Calculated properties

DD-PBE0 on HSE06 geometries run on diamond cubic Si (Fd-3m, cubic), (Vac_Si + C_Si) complex, charge +1, spin 1/2, about C3v symmetry, nucleus: C with 3 Si at 1.91 Å, part of the defect and with the most spin (remark: sensitive to the k-mesh) finished: isotropic ¹³C hyperfine coupling constant = 48.5 MHz, ¹³C anisotropic hyperfine parameter b (A∥ = a + 2b) = 39.8 MHz, net unpaired spin inside the atomic Voronoi polyhedron = 0.449 electrons
one-shot HSE06 on r2SCAN+rVV10 orbitals and geometries run on substrate-free ZrO2 film with a thickness of 8 cation layers, cut parallel to the (101) plane of the polar Pca21 crystal, polar c axis, coverage of 4 H2O per 37 Å² on each face (remark: not checked against measurements) finished: bulk energy difference ΔE, parent phase minus monoclinic (P21/c) phase = 62.4 meV per cation
r2SCAN run on LuCu2 (Imma, orthorhombic), structure optimized with r2SCAN, axes chosen so that c > b > a finished: product of bulk resistivity and electron mean free path for current along a, with constant mean free path = 8.17 ×10⁻¹⁶ Ω m², ρλ along the b axis at constant λ = 14.5 ×10⁻¹⁶ Ω m², (ρ₀λ)_c, constant mean free path = 15.1 ×10⁻¹⁶ Ω m², ratio λ/⟨σ⟩ of mean free path to direction-averaged conductivity (constant λ) = 11.7 ×10⁻¹⁶ Ω m²
DLPNO-CCSD(T)/CBS//B3LYP-D4 plus ωB97M-V/SMD solvation run on the aqueous cleavage of the Si-N bond of Si(NH2)2(OH)-NHSiH3 (a cluster model of silicon nitride) by acid hydrolysis with H3O⁺, no further explicit waters, etchant at 1 mol/L, associative path (remark: this method missed its lab check; the change with temperature is unreliable; probably overstates the barrier, as another protonated group would leave first; with so few waters the separated reactants lie too high, so the etchant seems too reactive; ωB97M-V's Si-N barriers are far below those from measured etch rates) finished: common logarithm of the transition-state theory (TST) rate per bond per second in 1 molar etchant at 80 °C = -6.2, common logarithm of the transition-state theory (TST) rate per bond per second in 1 molar etchant at 160 °C = -2.7
DD-r2SCAN run on monoclinic HfO2 (P21/c, monoclinic), Br_O, ground-state structure at each charge state q (remark: not checked against measurements) finished: ΔV_rel (q = +1, EF = EV) = 5.1 Å³, Ω_rel for q = +1 with EF at the conduction-band minimum = 6.3 Å³, biaxial strain coefficient of the formation energy ((001) plane, tensile strain positive) in charge state +1, Fermi energy at the valence-band maximum = -307 meV/%, slope of defect formation energy vs. tensile strain, uniaxial stress along [100], charge +1, Fermi level at the valence band edge = 11 meV/%
transition-state theory on r2SCAN+rVV10 run on clean Ru(0001) surface, reaction [C2H2N3]H* + Ru(EtCp)2 → [C2H2N3]Ru(EtCp)* + EtCpH (Ru(EtCp)2 = bis(ethylcyclopentadienyl)ruthenium) at a full inhibitor layer of 1,2,4-triazole (bound by triazole → C2H3N3*; 3.8 per nm²), less one molecule per cell,, in-plane cell area 1.57 nm², pressure of the gas 10 Pa (remark: not checked against measurements; an unconfirmed saddle; with estimated vibrations) finished: log10(A / s⁻¹) for the reaction from the adsorbed state at 250 °C = 12.8, common logarithm of the forward reaction rate coefficient (per second, from the adsorbed state) at 250 °C = -8.0
PBE0-D3(BJ)//ωB97X-D3(BJ) run on gas-phase dissociative electron attachment e⁻ + InMe3(PMe3) → InMe3⁻ + PMe3 (remark: not checked against measurements) finished: thermochemical threshold Eth(0 K) = 0.54 eV
RPBE at r2SCAN's lattice run on wurtzite GaN (P63mc), Si on Ga's site, charge +1, C3v symmetry, local vibrational mode: the highest of 5, 2-fold degenerate (remark: may lie within the host's longitudinal optical band) finished: harmonic frequency = 777 1/cm
harmonic transition-state theory on optB88-vdW//rev-vdW-DF2 run on reaction Co(tmeda)Cl2* → Co(CH3N(CH3)CH2CHN(CH3)CH3)Cl2* + H* on Si-terminated CoSi2(111), tmeda: tetramethylethylenediamine (remark: the same calculation in rev-vdW-DF2 missed its lab check on barriers; the path may rise further; the barrier may be too low, as DFT didn't follow the whole path; only an estimate, as no saddle converged) finished: log10 of the forward rate constant in s⁻¹ at 200 °C = -5.9, log10 of the forward rate constant in s⁻¹ at 300 °C = -3.1, log10 of the forward rate constant in s⁻¹ at 400 °C = -1.0, log₁₀ of the surface reaction probability per collision from the gas phase at 300 °C = -3.7
r2SCAN run on low-density amorphous structure of InGaZnO4 at 5.53 grams per cubic centimetre, O atom (bonded to 1 In, 1 Ga and 1 Zn; to 1 In, 1 Ga and 2 Zn without the defect; 2.89 Å from the defect) at interstitial H (charge +1; as a hydroxyl; nearest metals Ga at 2.5 Å, In at 2.7 Å, In at 2.7 Å, In at 2.8 Å and Zn at 3.1 Å) (remark: such values missed their lab check; a learned potential made the glass) finished: C_Q (e²qQ/h) of ¹⁷O = 3.82 MHz, EFG asymmetry parameter η = 0.12
HISS run on interstitial F in amorphous In-Zn oxide (In:Zn = 1:3), mean over sites, Fermi level at the conduction band minimum, against ½F2 (remark: a learned potential made the glass; not checked against measurements) finished: formation energy at charge -1 = -3.39 eV
PBEsol run on polar orthorhombic (Pca21) Hf0.5Zr0.5O2 with N on 1.56% of the anion sites and F on 1.56% of the anion sites, stress-free, one Hf16Zr16O62NF SQS, monodomain, 1 = long axis, 3 = polarization direction with fluorite as the nonpolar reference (remark: not checked against measurements) finished: piezoelectric charge constant d33 = -1.8 pm/V, piezoelectric charge constant d31 = -2.4 pm/V, piezoelectric charge constant d32 = -2.4 pm/V, piezoelectric charge constant d15 = -2.8 pm/V, piezoelectric charge constant d24 = 8.2 pm/V, film piezoelectric modulus d33,f under substrate clamping, along c = -3.40 pm/V
r2SCAN ΔSCF on r2SCAN+rVV10 geometries run on clean Ir(111) surface, O atom (bonded to O, and to Ir of the surface; one of 2 alike) of intact adsorbed O3, surface coverage 0.98 nm⁻² (remark: not checked against measurements; at best metastable, as a reacted form is lower) finished: O 1s core-level shift (CLS) in binding energy from O bonded to O in the free O3 molecule, after addition of the adsorbate-free work function = -5.62 eV, O 1s core-level shift in the initial-state approximation (referenced to O bonded to O in gas-phase O3, with the pre-adsorption work function added) = -0.78 eV, final-state effect on the oxygen 1s core-level shift from oxygen bonded to another O atom in an isolated O3 molecule after vacuum-level alignment with the adsorbate-free surface's work function = -4.84 eV
ωB97M-V//ωB97X-D3(BJ) run on the gas-phase dissociation BCl(NH3)⁻ (in loosely held pieces) → B(NH3) + Cl⁻ (remark: not checked against measurements; the ion is at best metastable; a dipole-bound anion wouldn't show in this basis) finished: fragmentation energy at 0 K = 1.31 eV
RPBE on r2SCAN geometries run on RuAl (Pm-3m, cubic), Sn_Al (remark: not checked against measurements) finished: heat of solution of tin (references: bulk Sn and bulk Al) = 1.29 eV
r2SCAN+rVV10//rev-vdW-DF2 run on SiHN(C(CH3)(NCH(CH3)2))(CH(CH3)2)* → SiN(C(CH3)(NCH(CH3)2))(CH(CH3)2)* + H* on Co(0001) (remark: not checked against measurements; its magnetic state may differ from rev-vdW-DF2's) finished: ΔEr (each adsorbed species calculated separately) = -0.51 eV